Calculated properties

HSE06 gives Y on Zr's site next to a vacancy of O in monoclinic ZrO2 in P21/c (charge 0, spin 1/2, on the O site with 3 Zr at a mean 2.09 Å, about C1 symmetry, nucleus: O with 2 Zr at 2.03 to 2.07 Å and 1 Y at 2.24 Å, 3.67 Å from the atom with the most spin) a smallest-magnitude principal value of the ¹⁷O hyperfine tensor of -4.56 MHz, an intermediate-magnitude principal value of the ¹⁷O hyperfine tensor of -4.74 MHz, a ¹⁷O principal hyperfine coupling constant (largest in magnitude) of -9.96 MHz and a core spin-polarisation contribution to A_iso(¹⁷O) of 1.26 MHz.